DFT results

Ge(110) surface with each topmost Ge atom bonded to one H atom, etch step H(g) → H (on the site's own Ge), with the surface's Ge-Ge parted (the first reaction of H• near the Ge-Ge chain bond of (*Ge)(*GeH)2GeH), 1.36 nm² cell
functional: r²SCAN+rVV10
length of the new Ge-H bond in the product: 1.54 Å

Si0.5Ge0.5(100) (2×1) reconstruction with one Cl on each atom of the dimers, etch step H(g) → H (on the site's own Ge), with the surface's Ge-Si and Ge-Cl parted, and Si-Cl formed (the first reaction of H• near the Ge-Si back bond of (*Si)GeCl3; once the site has reacted with 2 Cl2), at a site where one Ge atom starts bonded to Cl at 2.17, Cl at 2.17, Cl at 2.17, Si at 2.52 Å, 1.22 nm² cell
functional: r²SCAN+rVV10
remark: includes the strain of a crowded layer; one random arrangement of the alloy; the path was followed in a higher electronic state
length of the new Ge-H bond in the product: 1.52 Å